Relaxed structures from a DFT study of Y at the coincidence interface of Cu(111) with Al-terminated α-Al2O3(0001)

They can include metastable forms and reference structures, such as a clean host or a free molecule. Learned potentials proposed many of the starting structures, and made any amorphous part.

A slab (Al32Cu95O48Y), relaxed in r2SCAN with the first 29 atoms held:
176
Lattice="8.8491 2.1896 0 -6.3208 6.5688 0 0 0 36.88" pbc="T T F"
O 0.33 1.472 13.375
O -2.054 2.278 13.415
O 4.767 2.576 13.393
O 2.378 3.343 13.393
O -0.175 3.919 13.4
O -2.837 4.761 13.4
O 4.237 5.027 13.393
O -5.208 5.547 13.375
O 1.584 5.838 13.415
O -0.777 6.645 13.4
O -3.318 7.209 13.415
O 1.09 8.306 13.375
Al 1.89 1.812 13.943
Al 6.336 2.918 13.943
Al -1.263 5.108 13.944
Al 3.155 6.215 13.943
Cu -2.489 2.88 16.008
Cu 0.013 2.957 16.011
Cu -3.764 5.079 16.011
Cu 1.28 5.161 16.008
Cu -2.579 7.284 16.008
Cu -0.038 7.289 16.011
Cu 1.235 0.764 16.216
Cu 2.517 2.939 16.158
Cu 5.047 2.898 16.158
Cu 7.571 2.875 16.216
Cu 3.818 5.109 16.158
Cu 2.575 7.307 16.216
Cu -1.263 5.108 16.338
Al -3.159 3.283 6.5
Al 1.266 4.379 6.5
Al -6.319 6.568 6.501
Al -1.895 7.663 6.5
O -1.109 1.205 6.766
O 3.316 2.3 6.766
O 0.777 2.816 6.766
O -1.56 3.643 6.767
O 5.201 3.909 6.766
O -4.268 4.488 6.766
O 2.865 4.737 6.766
O 0.155 5.583 6.767
O -2.383 6.099 6.767
O -4.72 6.927 6.766
O 2.041 7.193 6.766
O -0.297 8.021 6.766
Al 1.898 1.824 7.717
Al 6.322 2.919 7.717
Al -1.263 5.108 7.72
Al 3.162 6.203 7.718
Al -0.631 2.554 7.954
Al 3.794 3.649 7.954
Al -3.791 5.838 7.954
Al 0.633 6.933 7.954
O 2.886 0.793 8.974
O 0.511 1.485 8.972
O 7.309 1.888 8.972
O 4.935 2.58 8.975
O 2.298 3.195 8.975
O -0.277 4.077 8.976
O 6.721 4.29 8.974
O -2.649 4.77 8.976
O 4.149 5.171 8.975
O 1.775 5.863 8.974
O -0.863 6.478 8.976
O 3.562 7.573 8.972
Al -3.159 3.284 9.879
Al 1.265 4.378 9.879
Al -6.319 6.568 9.873
Al -1.894 7.663 9.879
Al 1.899 1.825 10.303
Al 6.321 2.919 10.303
Al -1.263 5.108 10.305
Al 3.162 6.201 10.303
O -0.982 1.035 11.194
O 3.445 2.126 11.203
O 0.86 3.013 11.196
O -1.775 3.619 11.204
O 5.287 4.108 11.203
O -4.139 4.317 11.196
O 2.65 4.712 11.204
O 0.284 5.409 11.204
O -2.296 6.297 11.204
O -4.931 6.902 11.194
O 2.124 7.388 11.194
O -0.51 7.995 11.196
Al -0.633 2.554 12.204
Al 3.794 3.648 12.213
Al -3.79 5.84 12.204
Al 0.634 6.931 12.204
Al -6.319 6.568 12.437
Al 4.432 1.099 12.451
Al 1.266 4.37 12.451
Al 5.683 5.476 12.451
Cu -1.25 2.211 18.144
Cu -3.773 6.539 18.142
Cu 1.237 6.562 18.144
Cu 1.248 2.203 18.188
Cu 3.778 2.177 18.158
Cu 6.316 2.161 18.185
Cu -2.558 4.336 18.183
Cu 0.048 4.367 18.186
Cu 2.532 4.391 18.161
Cu 5.071 4.361 18.159
Cu -1.278 6.607 18.186
Cu 3.816 6.569 18.184
Cu 2.53 8.755 18.232
Cu 2.523 1.441 20.218
Cu -0.004 1.458 20.249
Cu 5.049 1.457 20.242
Cu -1.261 3.642 20.224
Cu 3.791 3.635 20.222
Cu 6.328 3.636 20.217
Cu -5.049 5.825 20.239
Cu -2.525 5.821 20.22
Cu -0.003 5.828 20.226
Cu 2.524 5.836 20.218
Cu 5.05 5.814 20.239
Cu 1.261 8.014 20.242
Cu 1.277 3.639 20.25
Cu 1.256 0.717 22.3
Cu -2.529 2.9 22.29
Cu -0.004 2.911 22.305
Cu 2.528 2.899 22.307
Cu 5.051 2.903 22.297
Cu 7.576 2.907 22.306
Cu -3.79 5.092 22.283
Cu -1.263 5.093 22.295
Cu 1.264 5.101 22.302
Cu 3.783 5.09 22.291
Cu -2.536 7.28 22.289
Cu -0.001 7.284 22.289
Cu 2.528 7.288 22.3
Cu 5.046 4.348 24.349
Cu -2.529 4.357 24.343
Cu -3.807 6.55 24.348
Cu -1.259 6.559 24.34
Cu 3.79 6.553 24.344
Cu -1.268 2.173 24.376
Cu 1.253 2.168 24.377
Cu 3.785 2.16 24.374
Cu 6.309 2.164 24.371
Cu 8.826 2.183 24.37
Cu 0.001 4.365 24.371
Cu 2.525 4.355 24.372
Cu 1.261 6.564 24.368
Cu -2.507 5.835 26.348
Cu 2.516 1.421 26.445
Cu -1.262 3.629 26.425
Cu 1.258 3.612 26.44
Cu 3.784 3.607 26.438
Cu 6.313 3.613 26.421
Cu -5.107 5.838 26.391
Cu -0.011 5.828 26.417
Cu 2.522 5.827 26.405
Cu 5.052 5.793 26.368
Cu -0.008 1.442 26.476
Cu 5.055 1.43 26.452
Cu 1.256 8.006 26.471
Cu -3.783 5.138 28.26
Cu 1.192 5.079 28.418
Cu 3.786 5.111 28.441
Cu 5.058 2.834 28.507
Cu -2.516 2.917 28.459
Cu -0.024 2.878 28.55
Cu 2.492 2.926 28.509
Cu 7.594 2.879 28.53
Cu -1.29 5.07 28.504
Cu -2.501 7.222 28.505
Cu 0.024 7.25 28.54
Cu 1.268 0.689 28.583
Cu 2.55 7.275 28.596
Cu 2.709 1.499 30.403
Cu 6.261 3.767 30.413
Cu 2.392 5.577 30.402
Cu 3.863 3.685 30.482
Y -3.784 4.255 30.667
